Calculated properties

Crystal; Symmetry; Method; Remark; Result
K3Zr(SO4)F5·H2O; P2_1/c; hybrid DFT (HSE06); -; calculated E_gap 7.3 eV
NiPt3; Pnma; DFT (r2SCAN); -; "modulus of the Ni atomic spin moment with SO coupling 1.10 μ_B; spin contribution to the total magnetic moment with SOC 1.78 μB per formula unit"
Rb4AcPa3O12; Im-3m; DFT (r2SCAN); -; "EFG tensor eigenvalue Vzz for Rb 2.59 ×10²¹ V/m²; EFG asymmetry parameter η at the Rb site 0.00; unsigned quadrupole coupling constant (QCC) of Rb 8.35 MHz; highest pure quadrupole resonance frequency of rubidium 4.18 MHz; EFG tensor eigenvalue Vzz for Ac 0.00 ×10²¹ V/m²"
Sc2O2(SeO3); P2_1/c; DFT (r2SCAN); -; conduction-band effective mass 2.20 m_e
Ti4MoC4; I4/m; DFT (r2SCAN); -; "Im ε_inter at ħω = 0.5 eV 61; Im ε_inter at ħω = 0.75 eV 41; Im ε_inter at ħω = 1 eV 23; Im ε_inter at ħω = 1.25 eV 18; Im ε_inter at ħω = 1.5 eV 17; Im ε_inter at ħω = 2 eV 17"
C12H10Dy2O16; P-1; hybrid DFT (HSE06); 4f levels left out; calculated direct gap Eg^dir 4.72 eV
NbO(AsO4); Pna21; DFT (r2SCAN); -; "modulus of rigidity 40.3 GPa; E 97.5 GPa; negative ratio of transverse to axial strain 0.21; ρ_calc 3.83 g/cm3; bulk modulus −V(∂P/∂V) 53.4 GPa; universal elastic anisotropy index 1.1"
C11H10CuN4O5; P-1; hybrid DFT (HSE06); -; calculated E_gap 3.7 eV
Sr4Ir2In3; C2/m; DFT (r2SCAN); -; "number of 5d electrons per iridium atom in filled states 8.4; band center ε_5d − EF of occupied Ir states -2.03 eV; number of 5s electrons per indium atom in filled states 1.5; band center ε_5s − EF of occupied In states -5.52 eV; number of 5p electrons per indium atom in filled states 2.5; band center ε_5p − EF of occupied In states -2.17 eV"
Cu6AuSn; P-6m2; DFT (r2SCAN); -; "Drude plasma energy ħΩ_p 6.14 eV; Fermi-surface rms average of vF 7.80 ×10⁵ m/s; resistivity–mean free path product (ρλ) 11.3 ×10⁻¹⁶ Ω m²; smallest intraband plasma frequency 5.52 eV; maximum plasma frequency 7.23 eV; product of resistivity and electron mean free path along the most favourable axis 8.29 ×10⁻¹⁶ Ω m²"
Th(HPO3)2; P-3m1; r²SCAN+rVV10; -; "number of 6d electrons per thorium atom in filled states 1.4; thorium 6d band centre (filled states only, valence band top at zero) -3.46 eV; number of 5f electrons per thorium atom in filled states 0.6; thorium 5f band centre (filled states only, valence band top at zero) -2.42 eV; number of 1s electrons per hydrogen atom in filled states 1.0; hydrogen 1s band centre (filled states only, valence band top at zero) -3.61 eV"
TaNi2Pt; Cmcm; DFT (r2SCAN); -; "mean Bader basin volume V_Bader of Ta 12.1 Å3; mean Bader basin volume V_Bader of Ni 11.3 Å3; mean Bader basin volume V_Bader of Pt 18.2 Å3"
DyFe2Ge2; I4/mmm; DFT (r2SCAN); -; "number of 5d electrons per dysprosium atom in filled states 2.3; band center ε_5d − EF of occupied Dy states -2.82 eV; number of 3d electrons per iron atom in filled states 6.7; band center ε_3d − EF of occupied Fe states -2.76 eV; number of 4s electrons per germanium atom in filled states 1.3; band center ε_4s − EF of occupied Ge states -9.43 eV"
ordered Cs0.5K0.5ClO4; R-3m; DFT (r2SCAN); -; "number of 2p electrons per oxygen atom in filled states 4.7; oxygen 2p band centre (filled states only, valence band top at zero) -2.49 eV"
Sr2Eu2SbAsO; I4mm; r²SCAN+rVV10; -; "europium site moment 6.63 μ_B; antimony site moment -0.05 μ_B; arsenic site moment -0.06 μ_B; oxygen site moment -0.08 μ_B"
La2RhIrGa4; Amm2; DFT (r2SCAN); -; "mean Bader basin volume V_Bader of La 22.1 Å3; mean Bader basin volume V_Bader of Rh 21.3 Å3; mean Bader basin volume V_Bader of Ir 24.0 Å3; mean Bader basin volume V_Bader of Ga 18.1 Å3"
Ti3Nb4Mo2; C2/m; DFT (r2SCAN); metallic, and in good metals electrons carry most of the heat; "ratio of bulk modulus to shear modulus 4.46; longitudinal elastic wave velocity (vl) 5.26 km/s; transverse sound velocity 2.18 km/s; vm 2.47 km/s; θ_Debye 286 K; minimum lattice contribution to the thermal conductivity 0.81 W/mK"
Zr3Mn2Rh; P4/mmm; DFT (r2SCAN); -; DOS at EF 0.88 per eV per atom
Hf6Ni7Ga16; Fm-3m; DFT (r2SCAN); -; N(EF) including spin-orbit coupling 0.30 per eV per atom
Sr2Pt2ZnAl; Ibam; DFT (r2SCAN); -; "spectral reflectance R(λ) at 450 nm 45 %; spectral reflectance R(λ) at 550 nm 63 %; spectral reflectance R(λ) at 633 nm 63 %; spectral reflectance R(λ) at 650 nm 63 %"
La2ZnO2; I4/mmm; DFT (r2SCAN); -; "average Bader charge of La 1.88 e; average Bader charge of Zn -1.02 e; average Bader charge of O -1.37 e"
YRh2Pd3; Cmmm; DFT (r2SCAN); -; "mean Bader basin volume V_Bader of Y 15.2 Å3; mean Bader basin volume V_Bader of Pd 17.3 Å3; mean Bader basin volume V_Bader of Rh 17.9 Å3"
Sn3TeSe3; P2_1/m; r²SCAN+rVV10; -; DOS at EF 0.31 per eV per atom
TlHSeO3; P-1; DFT (r2SCAN); -; r2SCAN-calculated gap in the absence of spin-orbit effects 3.47 eV
Fe2ScF9; P-3m1; hybrid DFT (HSE06); -; largest absolute integrated magnetization in any Fe atomic sphere 4.13 μ_B
WMnB2; Amm2; DFT (r2SCAN); -; "elastic constant C44 199 GPa; elastic constant C55 203 GPa; elastic constant C66 237 GPa"
K2BaRhO4; I-4m2; DFT (r2SCAN); -; "EFG tensor eigenvalue Vzz for O -6.23 ×10²¹ V/m²; EFG asymmetry parameter η at the O site 0.14; unsigned quadrupole coupling constant (QCC) of O 3.86 MHz; highest pure quadrupole resonance frequency of oxygen 1.15 MHz"
TcHBrCl6; P1; r²SCAN+rVV10; -; "number of 3p electrons per chlorine atom in filled states 5.3; chlorine 3p band centre (filled states only, valence band top at zero) -2.66 eV"
SrScIn2; P4/mmm; DFT (r2SCAN); -; "spectral reflectance R(λ) at 450 nm 53 %; spectral reflectance R(λ) at 550 nm 58 %; spectral reflectance R(λ) at 633 nm 58 %; spectral reflectance R(λ) at 650 nm 58 %"
Ba2CaTe3; P-3m1; r²SCAN+rVV10; -; "EFG tensor eigenvalue Vzz for Ba -1.40 ×10²¹ V/m²; EFG asymmetry parameter η at the Ba site 0.00; unsigned quadrupole coupling constant (QCC) of Ba 8.00 MHz; highest pure quadrupole resonance frequency of barium 4.00 MHz; EFG tensor eigenvalue Vzz for Ca 0.50 ×10²¹ V/m²; EFG asymmetry parameter η at the Ca site 0.00"
Y3AlGe3; Cmcm; DFT (r2SCAN); -; bulk modulus K 85 GPa
C3H9ClOPdS; P2_1/c; r²SCAN+rVV10; -; "distance to the convex hull 192 meV/atom; E_coh 3.78 eV atom⁻¹; ρ_calc 2.34 g/cm3"